| compound | space group | case | functional | remark | result |
|---|---|---|---|---|---|
| bare tetragonal SrTiO3(001), TiO2-ended | - | ordered monolayer of the phosphonic acid C8H19O3P (R-PO(OH)2 → RPO3H* + H*, R = octyl, H* on a surface anion) | r2SCAN+rVV10 on rev-vdW-DF2 geometries | not checked against measurements; a small difference, which magnifies errors | reaction energy per additional molecule as coverage goes from 2.20 to 3.30 nm⁻² (negative if favourable) -4.3 eV |
| bond scission of adsorbed WO(C$_{6}$H$_{6}$) that gives W(C$_{6}$H$_{6}$)* and O* on tungsten (110) | - | - | harmonic transition-state theory on optB88-vdW//rev-vdW-DF2 | the same calculation in rev-vdW-DF2 missed its lab check on barriers; an adsorbate's ring lies on the surface, and has nearly left its metal; the barrier may be far too high, as the path may not begin at the reactant's lowest pose | log10(k$_{f}$/s⁻¹) at 200 °C 1.6; log10(k$_{f}$/s⁻¹) at 300 °C 3.6; log10(k$_{f}$/s⁻¹) at 400 °C 5.1; log10 k$_{b}$ (s⁻¹ per site, unit coverages) at 300 °C 4.1 |
| amorphous In-Zn oxide (In:Zn = 2:1) | - | O atom (bonded to 3 In and 1 Zn; 3.76 Å from the defect) at an O vacancy (charge +2; the missing O was bonded to 3 In and 1 Zn; nearest metals Zn at 2.0 Å, In at 2.4 Å, In at 2.5 Å, In at 2.6 Å and In at 3.3 Å) | DFT (r2SCAN) | not checked against measurements; a learned potential made the glass; without the cell's charged background, about 0.2 eV higher per unit of positive charge; with the core hole its sign may differ | O 1s BE shift (initial state only) vs. mean O BE of the defect-free film 0.66 eV; initial-state O 1s core-level binding energy shift relative to the same atom in the defect-free structure 0.23 eV |
| ordered Mg$_{0.25}$Zn$_{0.75}$Se | P$\bar{4}$3m | interstitial Ti (Ti$_\text{i}$), atomically ordered alloy | hybrid DFT (HSE06) | a lower state may be missing; this method missed its lab check on levels | emission linewidth at 300 K for hole capture by the +1 charge state 0.29 eV |
| bare Si(100), with buckled dimers (p(2×2)) | - | band of the C-C stretch of CH bonded to two C and Hf (mixed with the bend of CH bonded to two C and Hf; the higher in wavenumber of 2 such; 2 modes per cell) at the reacting site after the step HfCp(NMe2)3 → Hf(C5H5)(NMe2)2* + NMe2*, 1.2 nm² cell | r2SCAN+rVV10 | the product may have lower forms | mean harmonic wavenumber weighted by IR intensity 1390 1/cm; harmonic frequency of the deuterated isotopologue (D replacing H) 1356 1/cm |
| hydrogen interstitial (H_i) in amorphous In-Sn oxide with In:Sn = 5:1 | - | Fermi level at the conduction band edge, relative to ½H$_{2}$ | hybrid DFT (HSE06) | a learned potential made the glass; not checked against measurements | std. dev. of formation energy over sites, q = +1 0.22 eV; RMS deviation of the formation energy from its site average (q = -1, q = -1 limited to hydride configurations) 0.42 eV |
| interstitial Mo in amorphous TiSi$_{2}$O$_{6}$ | - | charge state +2, E$_{F}$ at midgap, averaged over the lowest-energy site of each cell | r2SCAN+rVV10 on r2SCAN geometries | not checked against measurements; a learned potential made the glass | E$_{sol}$ vs. bulk Mo 0.80 eV; E$_{sol}$ vs. isolated Mo atom -5.19 eV |
| one adsorbed Bi atom on an Pt(100) substrate | - | - | r2SCAN+rVV10 | - | minimum adatom–Pt distance at the TS of the lowest-barrier hop 2.57 angstrom; vertical distance above the clean surface's outermost atom at the saddle of the minimum-barrier hop 2.12 angstrom; q$_{Bader}$ at the saddle point of the easiest hop 0.76 e; size of the adatom's Hirshfeld spin moment at the activated state of the easiest hop 0.00 μ_B |
| AuAl$_{2}$ (gold dialuminide) | Fm$\bar{3}$m | Y diffusion by exchange with a vacancy, occupying the Al lattice site, associated with a missing Al atom | RPBE on r2SCAN geometries | the same calculation in r2SCAN missed its lab check; may not be converged with the cell's size | diffusion activation energy at constant vacancy concentration 0.37 eV |
| monoclinic gallia | - | Zr–In complex (Zr$_\text{Ga}$–In$_\text{Ga}$), charge +1, on the Ga site with 6 O at 1.94 to 2.07 Å, atom: Zr with 6 O at 2.02 to 2.19 Å, part of the defect | r2SCAN ΔSCF | such values missed their lab check, which had only other elements | ΔE$_{B}$(Zr 3d) relative to Zr_Ga (q = +1) 0.00 eV; initial-state Zr 3d binding-energy shift with respect to the Zr_Ga defect with charge +1 0.01 eV; final-state relaxation contribution to the Zr 3d BE shift (reference: Zr on the Ga sublattice at charge +1) -0.01 eV |
| CH$_{3}$CC adsorbed on silicon-terminated RhSi(011) with the MnP structure (lattice axes b < a < c) and a precoverage of 15.2 Si per nm² | - | slab cell with a surface area of 1.58 nm² | rev-vdW-DF2 | - | shortest adsorbate-to-substrate C–Si bond distance 1.90 angstrom; longest carbon-carbon bond length in the adsorbate 1.53 angstrom; carbon–hydrogen bond length in the adsorbate 1.10 angstrom |
| HfSi2 | Cmcm | free-standing 1.82 nm thick (001) film, 10 atomic layers, 300 K, current along [100] | PBEsol + non-self-consistent spin-orbit coupling on rescaled r2SCAN geometries | not checked against measurements | G$_{ball}$/W 5.83 G₀/nm; ballistic conductance normalised to cross-sectional area 0.250 ×10¹⁵ S/m²; ballistic conductance per unit area relative to bulk 0.677; CRTA conductivity divided by the bulk value at identical τ 0.465 |
| reaction Ru(CH2CHCHCH2)(PhEt)* → Ru(CH2CHCHCH)(PhEt)* + H* on Ru(0001) precovered with 10.1 H per nm² | - | 1.59 nm² cell, PhEt: ethylbenzene | RPBE//rev-vdW-DF2 | an adsorbate's ring lies on the surface, and has nearly left its metal; the search may have missed a lower arrangement of the layer | activation barrier relative to the adsorbed reactant 0.84 eV |
| amorphous indium-zinc oxide (5:1 In:Zn) | - | In atom (bonded to 5 O; to 6 O without the defect; 2.46 Å from the defect) at an O vacancy holding one H (charge +1; as H on metal; the missing O was bonded to 4 In; nearest metals In at 2.0 Å, In at 2.3 Å, In at 2.5 Å, In at 2.9 Å and Zn at 3.4 Å) | DFT (r2SCAN) | such values missed their lab check, which had only other elements; a learned potential made the glass | ¹¹⁵In C_Q -254 MHz; asymmetry parameter of the nuclear quadrupole interaction 0.75 |
| rutile TiO2 with 1 Sb for Ti and 1 N for O in 16 formula units | - | lowest arrangement found, stress-free, space group Fmm2 | r2SCAN+rVV10 | not checked against measurements | effective coordination number (ECoN) of Sb 6; largest deviation of Sb from its ideal lattice site 0.00 angstrom; largest deviation of O from its ideal lattice site 0.05 angstrom; largest deviation of N from its ideal lattice site 0.01 angstrom |
| reaction Al(N(CH3)2)3* → Al(N(CH3)2)2* + N(CH3)2* on Al-terminated θ-CuAl2(001) precovered with 3.3 (Cp) per nm² | - | slab cell with a surface area of 1.83 nm² | harmonic transition-state theory on RPBE//rev-vdW-DF2 | the surface itself rearranges; the layer rearranges into a higher form than its reference, and a lower one may exist; the search may have missed a lower arrangement of the layer; may be too fast, as any rise to the separated fragments isn't counted | common logarithm of the reaction probability per surface collision from the gas phase at 300 °C, layer blocking not included -32.9 |
| 3C-carborundum | F$\bar{4}$3m | interstitial H (H$_\text{i}$), spin state with total moment 1 μB for defect charge 0 and 0 μB for defect charge -1, metastable form of the defect at charge 0 | HSE06 + one-dimensional multiphonon theory | one charge is never the lowest (negative U); such values missed their lab check badly, and real capture can be far faster | electron capture cross section by direct multiphonon emission at 300 K for the defect in charge state 0 5.4e-16 cm²; electron capture cross section by direct multiphonon emission at 150 K for the defect in charge state 0 5.6e-16 cm²; electron capture cross section by direct multiphonon emission at 450 K for the defect in charge state 0 7e-16 cm²; electron capture coefficient C$_{n}$ at 300 K by direct multiphonon capture, initial charge state 0 1.1e-08 cm³/s; local Arrhenius activation energy of the electron-capture cross-section σ$_{n}$ at about 300 K, trap charge 0 before capture 0.01 eV |
| CH$_{3}$N(ads) → CH$_{3}$(ads) + N(ads) on tetragonal MoSi$_{2}$(110) (Mo/Si termination) | - | - | RPBE//rev-vdW-DF2 | not checked against measurements | reaction energy for separately adsorbed reactants and products 0.12 eV |
| interfacial Na at coincident Mo(001)/TiN(001) | - | solute coverage 1 atom per 0.79 nm², 8:9 coincidence cell, 45° rotation, TiN strained -0.7% and -0.7% | DFT (PBEsol) | the same calculation in r2SCAN missed its lab check; an idealized interface, with no sites tried inside the TiN | Δ(2γ_int) per solute atom in the Rice-Wang model, solute on the Mo fracture surface (negative = embrittling) -2.58 eV |
| hydroxylated ($\bar{1}$11)-oriented monoclinic HfO$_{2}$ surface with 2.3 × 10¹⁴ terminal and 2.3 × 10¹⁴ bridging OH per cm² | - | band of the skeletal bend at CH bonded to two C (the 2nd highest in wavenumber of 3 such; one mode per cell) at the reacting site after the step OH* + aniline → NHPh* + H2O, 1.3 nm² per periodic cell | r2SCAN+rVV10 | the product may have lower forms | relative contribution of the named vibration to the band 48 % |
| GaN | P63mc | Ca on Ga's site at the threading mixed (a+c) dislocation, Burgers vector 1/3⟨11-23⟩, line along [0001], glide plane (1-100), lowest core structure found, one defect per 10.4 Å of line | DFT (r2SCAN) | - | nearest-neighbour distance of Ca in the bulk, charge state -1 2.22 angstrom; net charge on the calcium atom from Löwdin population analysis, for the bulk defect with total charge -1 1.83 e |
| otherwise Cl-covered Ge(001)-2×1 | - | reaction SnCl2(g) → SnCl2* (addition to dangling bonds; the Sn atom bridges the two sites) at the two atoms of one dimer (bare Ge and bare Ge), 2.56 nm² cell | RPBE//r2SCAN+rVV10 | not checked against measurements; one of the step's bonds has already formed | E$_{ads}$ before reaction (negative = bound) 0.85 eV |
| Σ5 (210)[001] symmetric tilt coincidence-site-lattice boundary in CsCl-type RuAl with Co occupying the Ru site | - | solute swapped for a Ru atom 1.6 Å from the plane of the boundary, one per 1.19 nm² of boundary area | DFT (r2SCAN) | not checked against measurements | solute binding energy relative to a substitutional site in bulk RuAl, negative if bound -0.07 eV |
| clean AlN(11-20) | - | neutral Be atom on Al's site, 1.07 nm² cell | rev-vdW-DF2//r2SCAN+rVV10 | r2SCAN+rVV10 missed its lab check; includes a rearrangement of the surface | segregation energy, L5 → L1, negative if favored -1.24 eV; segregation energy from the fifth atomic layer to the second atomic layer (negative if favourable) -0.36 eV; E$_{seg}$ (layer 5 → layer 3), negative if favourable -0.06 eV; segregation energy from the fifth atomic layer to the fourth atomic layer (negative if favourable) -0.12 eV |
| tetragonal rutile tin(IV) oxide | - | Ga–Al complex (Ga$_\text{Sn}$–Al$_\text{Sn}$), charge -1, spin 1/2, about Cs symmetry, nucleus: O with 1 Al at 2.09 Å, 1 Sn at 2.19 Å and 1 Ga at 2.23 Å, with the most spin | hybrid DFT (HSE06) | - | net p-electron spin within the atom's projector augmented-wave sphere 0.725 electrons |
| amorphous Ga-Zn oxide (Ga:Zn = 2:1) | - | O atom (of a hydroxyl; neighbours Ga at 1.84 Å (which has 4 O), Zn at 2.00 Å (4 O); H at 0.973 Å; 0.97 Å from the defect) at interstitial H (charge +1; as a hydroxyl; nearest metals Ga at 2.5 Å, Zn at 2.6 Å, Ga at 3.2 Å, Zn at 3.3 Å and Ga at 3.3 Å) | r2SCAN with a full core hole | such values missed their lab check; a learned potential made the glass; includes a lasting rearrangement of the glass | E$_{onset}$(with defect) − E$_{onset}$(without defect) for the same atom's O K-edge absorption 1.18 eV; O K-edge XAS centroid shift vs. the same atom in the defect-free structure 0.81 eV |
| *Si$_{3}$H$_{8}$ decomposition to *SiH$_{3}$SiH$_{2}$ + *SiH$_{3}$ over the Si-terminated (110) facet of Mo$_{3}$Si already covered by 17.0 O adatoms per nm² | - | slab cell with a surface area of 1.35 nm² | r2SCAN+rVV10//rev-vdW-DF2 | the same calculation in rev-vdW-DF2 missed its lab check on clean surfaces' barriers; the layer has a lower arrangement that the search missed; the surface itself rearranges; the program warned about an electronic state; counts from the reactant's rearranged layer; the top may be too high, as its layer is in a higher form than the reactant's; the search may have missed a lower arrangement of the layer; may include a further rebuilding of the surface; no saddle, and the path may rise further | energy of the highest point on the proposed path relative to the gas-phase reactant 2.49 eV |
| gaseous Co(MeCp)(C4H6) | - | name: (butadiene)(methylcyclopentadienyl)cobalt | ωB97M-V//ωB97X-D3(BJ) | not checked against measurements; the double hybrid and the other functionals disagree; a ground state's spin is unsure | EA (adiabatic, to the rearranged anion) 0.21 eV |
| gaseous AlH2(NEtMe) | - | name: (ethylmethylamido)dihydridoaluminium | binary-encounter-Bethe (BEB) theory on Hartree-Fock orbitals with an ωB97M-V threshold | this method missed its lab check | maximum total electron-impact ionization cross section 14.1 Å² |
| TiC (titanium(IV) carbide) | Fm$\bar{3}$m | N bound to the Ti vacancy, N coordinated to 5 Ti, host C in off-lattice positions | DFT (r2SCAN) | not checked against measurements; the lowest interstitial has a host atom off its site, which may take a high barrier to reach; in the undisturbed crystal it would dissolve less, bind to vacancies much more strongly and perhaps move faster; the lone vacancy reconstructs, with host C displaced off the lattice sites | binding energy E$_{b}$ between the vacancy and the N interstitial (zero-point vibrations omitted, positive if binding is favourable) 3.42 eV; interstitial N–vacancy binding energy including zero-point energy (positive = attractive) 3.42 eV |
| reaction Rh(C2H4)2(acac)* → Rh(CH3C(O)CHC(CH2)O)(C2H4)2* + H* on Rh(111) precovered with 7.6 CO per nm² | - | 1.57 nm² cell, acac: acetylacetonate | harmonic transition-state theory on r2SCAN+rVV10//rev-vdW-DF2 | the same calculation in rev-vdW-DF2 missed its lab check on clean surfaces' barriers; the slab's lower magnetic state isn't used; may be too fast, as any rise to the separated fragments isn't counted | log10(k$_{f}$/s⁻¹) at 200 °C 8.0; log10(k$_{f}$/s⁻¹) at 300 °C 8.9; log10(k$_{f}$/s⁻¹) at 400 °C 9.5 |
| tetragonal barium titanium oxide | P4mm | Mn atom occupying a Ba lattice site (Mn$_\text{Ba}$) | DD-RSH-CAM | the perfect host is probably unstable at 0 K; this method missed its lab check | minimum stable charge state -1 e |